Simulation summary

When an In atom (neighbours O at 2.03, 2.16, 2.22 and 2.32 Å; H at 1.89 and 2.45 Å; nearest metal In at 3.13 Å; 1.89 Å from the defect) at an O vacancy holding two H (charge 0; as two H on metals; the missing O was bonded to 2 In and 1 Zn; nearest metals In at 2.0 Å, In at 2.4 Å, Zn at 3.2 Å, Ga at 3.3 Å and Ga at 3.6 Å) in amorphous InGaZnO4 is calculated with HSE06 ΔSCF on r²SCAN geometries (remark: not checked against measurements; a learned potential made the glass), the In 3d XPS binding energy shift vs. the mean over In atoms in the defect-free film is 0.06 eV.
When a complex of silicon incorporated on the indium sublattice and an indium monovacancy (Si_In–V_In) in bixbyite indium oxide (Ia-3, no. 206) (charge -2, on the In site with 6 O at 2.18 Å and the In site with 6 O at 2.13 to 2.23 Å, atom: In with 6 O at 2.07 to 2.41 Å, 3.3 Å from the defect) is calculated with PBEsol ΔSCF on r²SCAN geometries (remark: such values missed their lab check, which had only other elements), the In 3d binding energy shift with respect to the corresponding site in the pristine bulk is -0.69 eV and the In 3d core-level binding energy shift relative to the average over In sites in the perfect crystal is -0.68 eV.
When an In atom (with a share of the trapped electrons; neighbours O at 2.21, 2.23, 2.28 and 2.49 Å; nearest metal Zn at 2.86 Å; 4.08 Å from the defect) at interstitial H (charge -1; as a hydroxyl; nearest metals Ga at 2.3 Å, Ga at 2.4 Å, Zn at 2.6 Å, Zn at 2.6 Å and Zn at 2.6 Å) in amorphous 2:1:1 indium-gallium-zinc oxide is calculated with r²SCAN ΔSCF (remark: not checked against measurements; a learned potential made the glass; it may ionize in a larger cell; metals trap two of the electrons, and in HSE06 such forms are almost never as stable as charge +1; without the cell's charged background, about 0.2 eV higher per unit of positive charge), the In 3d XPS binding energy shift vs. the mean over In atoms in the defect-free film is -0.47 eV.
We ran HSE06 ΔSCF on r²SCAN geometries on an In atom (with a share of the trapped electrons; neighbours O at 2.17, 2.18, 2.20, 2.29 and 2.34 Å; nearest metal In at 2.83 Å; 4.95 Å from the defect) at interstitial H (charge -1; as a hydroxyl; nearest metals Ga at 2.4 Å, Zn at 2.4 Å, Ga at 2.6 Å, In at 2.8 Å and Zn at 2.9 Å) in amorphous 2:2:1 indium-gallium-zinc oxide (remark: not checked against measurements; a learned potential made the glass; it may ionize in a larger cell; metals trap two of the electrons, and in HSE06 such forms are almost never as stable as charge +1; without the cell's charged background, about 0.2 eV higher per unit of positive charge) and found that its In 3d XPS binding energy shift vs. the mean over In atoms in the defect-free film is -0.20 eV.